Computed values

We ran PBEsol on ZrWAlC (P-6m2) and found that its density of states within about 0.2 eV of the Fermi level is 0.549 states/eV per atom, its shear modulus (Hill average) is 108.6 GPa, its Young's modulus (Hill average) is 269.5 GPa, its elastic constant C11 is 309.6 GPa, its elastic constant C12 is 94.32 GPa and its elastic constant C13 is 117.1 GPa. We ran PBEsol on NiAs-type PtSn and found that its density of states within about 0.2 eV of the Fermi level is 0.364 states/eV per atom, its mean Fermi velocity is 9.816 10⁵ m/s, its Drude plasma energy (mean over directions) is 7.288 eV, its Drude plasma energy (in the basal plane) is 7.942 eV, its Drude plasma energy (along c) is 5.760 eV and its resistivity times mean free path, ρλ (mean over directions) is 10.15 10⁻¹⁶ Ω m². When ScAl3 (Pm-3m, cubic) (lattice fixed to that of LiAl3) is calculated with PBE, the density of states within about 0.2 eV of the Fermi level is 0.290 states/eV per atom and the mean Fermi velocity is 8.050 10⁵ m/s. When In (I4/mmm, tetragonal) (under uniaxial strain of +3% in the [100] direction) is calculated with r2SCAN, the density of states within about 0.2 eV of the Fermi level is 0.430 states/eV per atom, the mean Fermi velocity is 15.57 10⁵ m/s and the uniaxial stress, positive in tension is 0.302 GPa. When hcp Hf (P63/mmc) is calculated with PBEsol, the density of states within about 0.2 eV of the Fermi level is 0.819 states/eV per atom, the mean Fermi velocity is 3.507 10⁵ m/s, the shear modulus (Hill average) is 56.77 GPa, the Young's modulus (Hill average) is 146.3 GPa, the elastic constant C11 is 190.4 GPa and the elastic constant C12 is 74.22 GPa. In the lab, Hf (P63/mmc) shows a shear modulus of 54.2 GPa (hcp, 293 K), a Young's modulus of 137.9 GPa, a C11 of 181.1 GPa (α, hcp, single crystal, 298 K, adiabatic) and a C12 of 74.7 GPa (hcp, single crystal, 73 K, contains 4.1 mass% Zr). We ran PBE on Hf2TiC2N (P-3m1) and found that its density of states within about 0.2 eV of the Fermi level is 0.184 states/eV per atom. When NiAl (P-6m2) (on the lattice of AgAl) is calculated with PBEsol, the density of states within about 0.2 eV of the Fermi level is 0.625 states/eV per atom, the mean Fermi velocity is 4.479 10⁵ m/s and the largest spin moment on one atom is 0.000 μB. We ran PBEsol on half-Heusler MgNiBi (F-43m, cubic) and found that its density of states within about 0.2 eV of the Fermi level is 0.481 states/eV per atom, its mean Fermi velocity is 6.778 10⁵ m/s, its shear modulus (Hill average) is 38.95 GPa, its Young's modulus (Hill average) is 99.74 GPa, its elastic constant C11 is 132.4 GPa and its elastic constant C12 is 47.38 GPa. We ran PBEsol on CsCl-type LiAg and found that its density of states within about 0.2 eV of the Fermi level is 0.293 states/eV per atom, its Drude plasma energy (mean over directions) is 7.666 eV and its resistivity times mean free path, ρλ (mean over directions) is 9.441 10⁻¹⁶ Ω m². We ran PBEsol on Ta2Nb3 (R-3m) (on the lattice of Ta2Mo3) and found that its density of states within about 0.2 eV of the Fermi level is 1.186 states/eV per atom, its Drude plasma energy (mean over directions) is 8.098 eV, its Drude plasma energy (in the basal plane) is 8.177 eV, its Drude plasma energy (along c) is 7.940 eV, its resistivity times mean free path, ρλ (mean over directions) is 4.944 10⁻¹⁶ Ω m² and its resistivity times mean free path, ρλ (in the basal plane) is 4.941 10⁻¹⁶ Ω m². We ran r2SCAN on RhCu (P3m1, trigonal) and found that its density of states within about 0.2 eV of the Fermi level is 1.022 states/eV per atom, its mean Fermi velocity is 3.519 10⁵ m/s, its Drude plasma energy (mean over directions) is 5.970 eV, its Drude plasma energy (in the basal plane) is 6.322 eV, its Drude plasma energy (along c) is 5.195 eV and its resistivity times mean free path, ρλ (mean over directions) is 7.378 10⁻¹⁶ Ω m². When A15 V3Rh is calculated with PBEsol, the density of states within about 0.2 eV of the Fermi level is 0.815 states/eV per atom, the shear modulus (Hill average) is 113.6 GPa, the Young's modulus (Hill average) is 294.0 GPa, the elastic constant C11 is 438.4 GPa, the elastic constant C12 is 136.7 GPa and the elastic constant C44 is 93.88 GPa. When SrRh2 (Fd-3m) is calculated with r2SCAN, the density of states within about 0.2 eV of the Fermi level is 1.028 states/eV per atom, the Drude plasma energy (mean over directions) is 4.476 eV and the resistivity times mean free path, ρλ (mean over directions) is 9.468 10⁻¹⁶ Ω m². We ran PBE on tetragonal YC2 (I4/mmm, tetragonal) (+1.5% shear deformation between [001] and [100]) and found that its density of states within about 0.2 eV of the Fermi level is 0.255 states/eV per atom and its mean Fermi velocity is 9.319 10⁵ m/s. We ran LDA on TaTiCo6 (P-6m2, hexagonal) and found that its density of states within about 0.2 eV of the Fermi level is 1.177 states/eV per atom. We ran r2SCAN on fcc Ag (+1.5% biaxial (001) strain at constant perpendicular cell length) (remark: doubtful) and found that its density of states within about 0.2 eV of the Fermi level is 0.264 states/eV per atom. We ran LDA on rock-salt NbC (Fm-3m) (at 4 GPa) and found that its density of states within about 0.2 eV of the Fermi level is 0.357 states/eV per atom and its mean Fermi velocity is 8.245 10⁵ m/s. We ran PBEsol on NaCl-type ScSb and found that its density of states within about 0.2 eV of the Fermi level is 0.185 states/eV per atom, its mean Fermi velocity is 6.807 10⁵ m/s, its Drude plasma energy (mean over directions) is 3.065 eV and its resistivity times mean free path, ρλ (mean over directions) is 36.70 10⁻¹⁶ Ω m². We ran PBEsol on Heusler LiPd2Ge (-3% [001] uniaxial strain, lateral dimensions fixed) and found that its density of states within about 0.2 eV of the Fermi level is 0.444 states/eV per atom, its mean Fermi velocity is 7.034 10⁵ m/s, its Drude plasma energy (mean over directions) is 7.159 eV, its Drude plasma energy (in the basal plane) is 7.386 eV, its Drude plasma energy (along c) is 6.681 eV and its resistivity times mean free path, ρλ (mean over directions) is 7.705 10⁻¹⁶ Ω m². We ran LDA on NiCuAl (Imm2) and found that its density of states within about 0.2 eV of the Fermi level is 0.446 states/eV per atom, its mean Fermi velocity is 6.412 10⁵ m/s, its shear modulus (Hill average) is 56.15 GPa, its Young's modulus (Hill average) is 152.7 GPa, its Poisson's ratio (Hill average) is 0.360 and its longitudinal speed of sound in a polycrystal is 5.939 km/s. When L21 ScAu2In is calculated with PBEsol, the density of states within about 0.2 eV of the Fermi level is 0.445 states/eV per atom, the mean Fermi velocity is 7.265 10⁵ m/s, the shear modulus (Hill average) is 28.99 GPa, the Young's modulus (Hill average) is 80.52 GPa, the elastic constant C11 is 132.7 GPa and the elastic constant C12 is 114.4 GPa. When alpha-Zr (under uniaxial strain of +1.2% in the [11-20] direction) is calculated with PBEsol, the density of states within about 0.2 eV of the Fermi level is 1.022 states/eV per atom, the Drude plasma energy (mean over directions) is 4.151 eV, the resistivity times mean free path, ρλ (mean over directions) is 12.59 10⁻¹⁶ Ω m², the energy relative to the unstrained cell is 0.835 meV/atom and the uniaxial stress, positive in tension is 0.920 GPa. We ran rVV10 on TiW7 (Im-3m, cubic) (remark: doubtful) and found that its density of states within about 0.2 eV of the Fermi level is 0.400 states/eV per atom. We ran PBEsol on D022 HfAl3 and found that its density of states within about 0.2 eV of the Fermi level is 0.318 states/eV per atom, its mean Fermi velocity is 6.434 10⁵ m/s, its Drude plasma energy (mean over directions) is 4.817 eV, its Drude plasma energy (in the basal plane) is 4.920 eV, its Drude plasma energy (along c) is 4.604 eV and its resistivity times mean free path, ρλ (mean over directions) is 15.20 10⁻¹⁶ Ω m².